Computed values

We ran B3LYP-D4/C-PCM on the aqueous reaction of water with the SiGe model cluster Si(OH)2F-GeH3 that breaks the Si–Ge bond (3 further explicit waters, in pure water, associative path) (remark: this method missed its lab check; ωB97M-V's barriers for Ge and SiGe are far above those from measured etch rates) and found that its rise in G at 25 °C evaluated between the same two points as the ωB97M-V barrier is 80.1 kJ mol⁻¹.

We ran HSE06 on r2SCAN geometries on silicon carbide (SiC) in P63mc (wurtzite structure, in shear on (0001) along [1-100], other stresses relaxed) (remark: the same calculation in r2SCAN missed its lab check) and found that its ideal shear strength (estimated at the r2SCAN peak strain) is 36.4 GPa.

We ran r2SCAN on r2SCAN+rVV10 geometries on a W atom (in C5O5W; bonded to 5 C, and to 3 Ru of the surface) of the adsorbed product of the step W(CO)6 → W(CO)5* + CO* on adsorbate-free Ru(0001) (coverage 0.99 per nm²) (remark: the product may have lower forms) and found that its ground-state Bader charge of W is 1.43 e, its Bader charge on W in the core-hole state, including the charge of the hole is 1.03 e and its Bader electrons gained by the adsorbate upon core-hole creation (overestimates the charge transfer) is 1.05.

We ran DFT-r2SCAN on an Si2=N• dangling bond near the Si3N4/polar GaN interfaces (5.4 Å into the amorphous Si3N4 from interface 1, the Ga face, (0001), of GaN against Si3N4) (remark: one site in one model; shallow levels aren't counted) and found that its most stable defect charge state with the Fermi energy at the valence-band maximum of GaN is 1 e and its stable charge q at the GaN conduction-band edge Fermi level position is -1 e.

We ran r2SCAN ΔSCF on r2SCAN+rVV10 geometries on an O atom (bonded to O and 3 Zr of the surface) of adsorbed atomic O on hydroxylated monoclinic ZrO2(-111) surface (4.5 bridging OH/nm²) (coverage 0.75 per nm²) (remark: its lab check passed, but had no case like this; a bond of the surface opens) and found that its O 1s XPS shift due to initial-state effects, measured from the substrate's own peak is 1.93 eV.

We ran rev-vdW-DF2 on BH3 coadsorbed with acac on Ir(111) (acac preadsorbed at 1.9 nm⁻²) (1.61 nm² cell, acac: acetylacetonate) (remark: this method missed its lab check on clean surfaces) and found that its ΔE_ads (negative for stable adsorption) is -2.67 eV.

When P hopping between interstitial positions in tungsten disilicide (WSi2) in I4/mmm (on the way P takes a site of Si and pushes that atom out) is calculated with PBEsol on rescaled r2SCAN geometries (remark: not checked against measurements; reaching this path from the most stable site may cost more), the [001] migration barrier ΔE_mig without zero-point vibrational energy (ZPVE) is 1.08 eV and the migration energy E_m along [001] including r2SCAN ZPE is 1.05 eV.

When Ni substitutional for Al at the θ-CuAl2 (211) twin boundary (one solute atom per 0.74 nm²) is calculated with DFT-r2SCAN (remark: not checked against measurements), the Rice-Wang strengthening energy per solute atom (positive = strengthening, negative = embrittling), solute in its most stable site on either fracture surface is 0.00 eV, the segregation-induced change in ideal work of fracture per unit area, solute at its most stable site on either fracture surface is 0.00 J m⁻² and the surface segregation energy from a substitutional site in bulk CuAl2, solute at its most stable site on either fracture surface (negative if bound) is -0.76 eV.

We ran r2SCAN with a full core hole on an O atom (neighbours Zn at 1.99 Å (which has 4 O), Zn at 2.09 Å (4 O), In at 2.16 Å (5 O), In at 2.26 Å (5 O)) in amorphous InGaZnO4 of low density (5.24 g/cm³) (defect-free, quenched sample 1, 1 eV broadening, energy scale calibrated to ZnO's measured peak) (remark: not checked against measurements; a learned potential made the glass) and found that its O K-edge XAS peak cross-section (1st of 4 peaks) is 1.16 Mb, its O K-edge XAS intensity at the top of peak 2 of 4 (as a cross section) is 0.52 Mb, its O K-edge NEXAFS cross section at the 3rd of 4 maxima is 0.47 Mb and its σ_abs at the 4th of 4 O K-edge maxima is 0.44 Mb.

When a Ga atom occupying a Si lattice site paired with a Na interstitial (Ga_Si–Na_i) in alpha-quartz silica in P3221 (charge +1, spin 1/2, about C1 symmetry, nucleus: Si with 4 O at 1.59 to 1.70 Å, 1.7 Å from the atom with the most spin) is calculated with r2SCAN on HSE06 geometries (remark: HSE06, which gave the structure, may spread the hole too far; the isotropic part lacks core polarization), the ²⁹Si isotropic hyperfine coupling constant is 29.4 MHz and the anisotropic part b of the silicon-29 hyperfine interaction (where A∥ = a + 2b) is -0.44 MHz.

We ran HSE06+D3(BJ)//r2SCAN+rVV10 on a single adatom of C on a one-layer-thick MoSe2 sheet (remark: not checked against measurements; the adatom is metastable, as it's lower once it enters or rearranges the surface) and found that its E_b of the adatom relative to the free atom (negative = bound) is -4.114 eV.

We ran r2SCAN ΔSCF on r2SCAN+rVV10 geometries on a surface O atom (bonded to 2 Hf, and to O of the adsorbate; level with the adsorbate-free surface's top heavy atom) beside adsorbed atomic O on F-terminated monoclinic HfO2(001) (7.6 bridging F/nm²) (coverage 0.95 per nm²) (remark: its lab check passed, but had no case like this; one of several forms of this termination; the surface is metastable, as it has a lower form; less sure, as electrons probably drifted into a level that the hole pulls down) and found that its O 1s BE (vs. E_vac of the adsorbate-free surface, one-point calibration to experiment) is 538.29 eV, its oxygen 1s core-electron binding energy shift (ΔCEBE) from the same level in the substrate is 1.85 eV and its O 1s final-state shift vs. the substrate line is 0.43 eV.

We ran rev-vdW-DF2 on the band of the O-H stretch of weakly hydrogen-bonded OH bonded to Si (2 modes per cell) at the reacting site after the step O-H* + SiMe3(NMe2) → O-SiMe3* + HNMe2 on Si0.5Ge0.5(100), with OH on each dimer's Si and H on its Ge, on alternate sides of the row (1.2 nm² cell) (remark: one random arrangement of the alloy; the product may have lower forms) and found that its intensity-weighted average harmonic wavenumber is 3644 1/cm.

We ran RPBE on rescaled rev-vdW-DF2 geometries on Rh(100) with subsurface interstitial F (1.7 F atoms/nm², most stable site 2.15 to 4.3 Å deep) (remark: the same calculation in rev-vdW-DF2 missed its lab check on pure metals) and found that its F absorption energy relative to gas-phase HF − ½ H2 (negative = exothermic) is 5.33 eV and its energy referenced to fluorine adsorbed on the surface is 5.28 eV.

We ran r2SCAN + T-matrix on In on B's site in BN in F-43m (neutral) (remark: not checked against measurements) and found that its lowest-lying phonon scattering resonance frequency, phase-shift derived, sharp or broad is 5.3 THz.

When boron trapped by the nitrogen vacancy in zirconium nitride (ZrN) in Fm-3m (B next to 6 Zr) is calculated with PBEsol on rescaled r2SCAN geometries (remark: not checked against measurements), the ZPE-uncorrected E_bind(B_i–vacancy) with attraction taken as positive is 4.61 eV and the zero-point-corrected vacancy binding energy E_bind of interstitial B (ZPE from r2SCAN, positive when binding is favorable) is 4.62 eV.